SiC(110) (F-43m)/CaPdF<sub>6</sub>(12-32) (R-3) by r2SCAN+rVV10 with HSE06 band edges → valence-band offset (film minus the substrate) 2.41 eV, conduction-band offset (film minus the substrate) 0.20 eV